Calculated properties

- gas-phase dissociative electron attachment e⁻ + CrO2H(OiPr) → Cr(O)H(OiPr)⁻ + O: CCSD(T)//ωB97X-D3(BJ) (remark: not checked against measurements; a large triples correction) thermochemical threshold energy at 0 K 3.84 eV